Computed values

With harmonic transition-state theory on optB88-vdW//rev-vdW-DF2, we obtain for the reaction HCl* → Cl* + H* on Mo(110) precovered with 5.3 Cl per nm² (1.12 nm² cell) (remark: the same calculation in rev-vdW-DF2 missed its lab check on clean surfaces' barriers; the layer rearranges into a higher form than its reference, and a lower one may exist; the saddle is mainly another motion than the bond's breaking) a log10 of the backward rate constant in s⁻¹ (300 °C, per site at unit coverages) of -3.8.
Calculations on the elementary step SiH<sub>3</sub>N(C(CH<sub>3</sub>)(NCH<sub>3</sub>))(CH<sub>3</sub>)* → SiH<sub>2</sub>N(C(CH<sub>3</sub>)(NCH<sub>3</sub>))(CH<sub>3</sub>)* + H* on the (10-11) surface of ruthenium with harmonic transition-state theory on RPBE//rev-vdW-DF2 (remark: it probably has a faster way to split; no saddle, as the path falls straight to the products; a reactant or product has no intact minimum) yield a log10 of the backward rate constant in s⁻¹ (300 °C, per site at unit coverages) of 6.3.
Calculations on bond scission in CH<sub>2</sub>NH<sub>2</sub>* yielding CH<sub>2</sub>NH* + H* on hexagonal MoSi<sub>2</sub>(10-11) terminated by Si atoms with harmonic transition-state theory on r2SCAN+rVV10//rev-vdW-DF2 (remark: the same calculation in rev-vdW-DF2 missed its lab check on barriers) yield a log10 of the backward rate constant in s⁻¹ (300 °C, per site at unit coverages) of 0.9.
Calculations on the elementary step SiBr<sub>2</sub>Cl<sub>2</sub>* → SiBr<sub>2</sub>Cl* + Cl* over the silicon-terminated (021) facet of C49-phase TiSi<sub>2</sub> (axis convention a < c < b) with harmonic transition-state theory on RPBE//rev-vdW-DF2 yield a log10 of the backward rate constant in s⁻¹ (300 °C, per site at unit coverages) of -1.2 and a log10 of the reaction probability per collision from the gas (300 °C) of -14.7.
Calculations on the bond-breaking step that turns adsorbed SiCl<sub>3</sub>F into adsorbed SiCl<sub>3</sub> plus fluorine adatom on Ni/Si-terminated NiSi(111) with harmonic transition-state theory on RPBE//rev-vdW-DF2 (remark: the path may rise further; only an estimate, as no saddle converged) yield a log10 of the backward rate constant in s⁻¹ (300 °C, per site at unit coverages) of -8.7 and a log10 of the reaction probability per collision from the gas (300 °C) of -17.8.
With harmonic transition-state theory on r2SCAN+rVV10//rev-vdW-DF2, we obtain for the reaction RhCl* → Rh* + Cl* on Rh(211) precovered with 7.5 O per nm² (1.07 nm² cell) (remark: the same calculation in rev-vdW-DF2 missed its lab check on clean surfaces' barriers; the barrier may be far too high, as the path may not begin at the reactant's lowest pose; the surface itself rearranges; the layer rearranges into a higher form than its reference, and a lower one may exist; the slab's lower magnetic state isn't used) a log10 of the backward rate constant in s⁻¹ (300 °C, per site at unit coverages) of 8.4.
With harmonic transition-state theory on optB88-vdW//rev-vdW-DF2, we obtain for the surface reaction O<sub>3</sub>_ads → O<sub>2</sub>_ads + O_ads on Ir(111) with 9.7 × 10¹⁴ cm⁻² of preadsorbed O (periodic surface cell of 1.03 square nanometres) (remark: the same calculation in rev-vdW-DF2 missed its lab check on clean surfaces' barriers; the layer rearranges into a higher form than its reference, and a lower one may exist; the search may have missed a lower arrangement of the layer; the barrier may be too low, as DFT didn't follow the whole path) a log10 of the backward rate constant in s⁻¹ (300 °C, per site at unit coverages) of 4.9 and a log10 of the reaction probability per collision from the gas (300 °C, if the layer doesn't block it) of 0.0.